1. α-cristobalite SiO2(101) with 4.9 single silanols per nm², etch step (*O)2SiF2 + CF4(g) → (*O)SiF3 + *OCF3 (CF4 breaking the Si-O back bond; once the site has reacted with 1 HF), 1.63 nm² cell: r2SCAN+rVV10 outward dipole moment of the cell with the products adsorbed, relative to the unreacted surface -0.06 e Å
2. low-density amorphous structure of InGaZnO4 at 4.75 grams per cubic centimetre, Zn atom (bonded to 3 O; to 4 O without the defect; 2.24 Å from the defect) at an O vacancy (charge 0; the missing O was bonded to 1 In, 1 Ga and 1 Zn; nearest metals Ga at 1.5 Å, In at 1.9 Å, Zn at 2.2 Å, Ga at 3.3 Å and Ga at 3.4 Å): r²SCAN (remark: such values missed their lab check; a learned potential made the glass) nuclear quadrupole coupling constant C_Q of ⁶⁷Zn 50.2 MHz, quadrupolar asymmetry parameter η_Q 0.56